Simulation summary

Mo4S3Se2Te3 (P3m1, no. 156) by optB88-vdW → volume 22.3 Å³ per atom
CaAg2In (Fm-3m), at 4.5 GPa by DFT (PBEsol) → volume 19.6 Å³ per atom